DFT results

- CuAl2-type CrSb2 in I4/mcm, no spin: WC (remark: doubtful: it includes the strain energy of another functional's geometry) energy relative to the ferromagnetic start 148.8 meV per Cr atom
- spinel CdCr₂S₄, no spin: DFT-r2SCAN energy relative to the ferromagnetic start 2246 meV per Cr atom